Sc₃Co₇Zn₂ [R3̄m] by r2SCAN → Sc 3d PDOS per atom integrated over occupied states 2.0, scandium 3d band centre (filled states only, Fermi level at zero) -2.19 eV, Co 3d PDOS per atom integrated over occupied states 7.8, cobalt 3d band centre (filled states only, Fermi level at zero) -2.59 eV, Zn 3d PDOS per atom integrated over occupied states 9.9, zinc 3d band centre (filled states only, Fermi level at zero) -7.62 eV
CaY2Co [P4/mmm] by r2SCAN → Y 4d PDOS per atom integrated over occupied states 2.2, yttrium 4d band centre (filled states only, Fermi level at zero) -1.40 eV, Co 3d PDOS per atom integrated over occupied states 7.8, cobalt 3d band centre (filled states only, Fermi level at zero) -1.96 eV
C₁₀H₁₂CdO₈ [C2/c] by r²SCAN+rVV10 → O 2p PDOS per atom integrated over occupied states 4.7, normalized first moment of the occupied O 2p projected density of states about the VBM -4.72 eV
Pd14AgTe [Amm2] by r2SCAN → Te 5p PDOS per atom integrated over occupied states 3.8, tellurium 5p band centre (filled states only, Fermi level at zero) -5.58 eV